DFT results

At the r2SCAN level, the RbKAg2Te2 (11-20) surface (P-3m1, no. 164) (9.5 Å slab) shows an E_vac − E_CBM of 2.61 eV. According to HSE06, the wolframite-type FeMoO4 (001) surface (7.3 Å slab) (remark: doubtful: the cells may be in different spin or electronic states, so their differences needn't come from the stated change) has an E_vac − E_CBM of 5.33 eV. According to PBEsol, the Zr2N2O (101) surface (I4/mmm, no. 139) (11.3 Å slab) has an E_vac − E_CBM of 3.00 eV. According to HSE03, the InGa3N2As2 (010) surface (Cm, no. 8) (9.0 Å slab) has an E_vac − E_CBM of 4.40 eV. According to r2SCAN, the (100) surface of HgZn2SSe2 (I-4m2) (8.0 Å film) has an E_vac − E_CBM of 4.22 eV. At the PBEsol level, the TlTaF6 (11-20) surface (R-3m, no. 166) (11.6 Å slab) shows an E_vac − E_CBM of 3.65 eV. According to HSE06, the CdZn4S2Se3 (11-20) surface (R3m, no. 160) (7.9 Å slab) has an E_vac − E_CBM of 3.57 eV. According to r²SCAN+D4, the Cs2BaI4 (010) surface (C2/m, no. 12) (10.2 Å slab) has an E_vac − E_CBM of 1.76 eV. According to r²SCAN+D4+SOC, the Sr2SbBr (101) surface (I41/amd, no. 141) (17.5 Å slab) has an E_vac − E_CBM of 1.55 eV. According to HSE06, the HgSbAs (11-20) surface (R3m, no. 160) (5.8 Å slab) (remark: doubtful) has an E_vac − E_CBM of 4.31 eV. According to WC, the (110) surface of MgHN (Ama2) (3.5 Å film) has an E_vac − E_CBM of 2.47 eV. At the mBEEF level, the Al2BP2As (100) surface (I-4m2, no. 119) (3.6 Å slab) shows an E_vac − E_CBM of 3.50 eV. According to HSEsol+SOC, a free-standing 2D crystal of SnGeO3 (P21/c, no. 14) (1L nanosheet) has an E_vac − E_CBM of 3.20 eV. According to HLE16, the (100) surface of UO3 (P212121) (5.2 Å film) has an E_vac − E_CBM of 8.11 eV. At the r2SCAN level, the LuBiO3 (100) surface (Pnma, no. 62) (6.1 Å slab) shows an E_vac − E_CBM of 2.74 eV. According to HSE06, the Ga3Al2NP4 (010) surface (Cm, no. 8) (7.5 Å slab) has an E_vac − E_CBM of 3.79 eV. According to HSE06@PBE, the SnSiO4 (010) surface (Cmmm, no. 65) (9.7 Å slab) has an E_vac − E_CBM of 5.10 eV. According to MS-B86bl, a free-standing 2D crystal of SiS (Cmc21, no. 36) (2L) has an E_vac − E_CBM of 4.42 eV. According to HSE06, a free-standing 2D crystal of CaSn2Br6 (C2/m, no. 12) (3L) has an E_vac − E_CBM of 3.80 eV. According to WC, the perovskite CdSnO3 (001) surface (11.0 Å slab) has an E_vac − E_CBM of 5.95 eV. At the vdW-DF2 level, the MgCuP (11-20) surface (P63mc, no. 186) (9.9 Å slab) (remark: doubtful: the cells may differ in a second way, such as a distortion that only some of them made, so their differences needn't come from the stated change) shows an E_vac − E_CBM of 3.72 eV. At the HSE06 level, the TiGa2F8 (010) surface (C2/m, no. 12) (10.3 Å slab) shows an E_vac − E_CBM of 5.08 eV. At the HSE06 level, the Cd2SPo (110) surface (I-42d, no. 122) (8.9 Å slab) shows an E_vac − E_CBM of 3.92 eV. According to HSE06, a free-standing 2D crystal of PbFAt has an E_vac − E_CBM of 4.01 eV. At the LDA level, the CsRbAuP (010) surface (Ama2, no. 40) (15.2 Å slab) shows an E_vac − E_CBM of 0.81 eV. According to HSE06+D3(BJ), a free-standing 2D crystal of TcCl3 (C2/m, no. 12) (1L nanosheet) (remark: doubtful) has an E_vac − E_CBM of 5.58 eV. According to HSE06, the AcOBr (100) surface (P4/nmm, no. 129) (10.7 Å slab) has an E_vac − E_CBM of 1.39 eV. According to PBEsol, the Ga2BAs2Sb (100) surface (Imm2, no. 44) (3.9 Å slab) has an E_vac − E_CBM of 3.85 eV. According to HSE06, the CdAlAsSe (11-20) surface (R3m, no. 160) (8.2 Å slab) has an E_vac − E_CBM of 3.65 eV. According to r2SCAN, the Mg_Cl (q = 0) defect (next to 2 Mg and 1 Mn) in a sheet of Mg2MnCl6 (27-atom simulation cell) (remark: doubtful) has an E_vac − E_CBM of 3.76 eV. According to rVV10, a sheet of HfZrTiS6 (Cm) (2 layers) has an E_vac − E_CBM of 5.75 eV. According to HSEsol, the (010) surface of In2TiF6 (C2/m) (3.8 Å film) has an E_vac − E_CBM of 3.61 eV.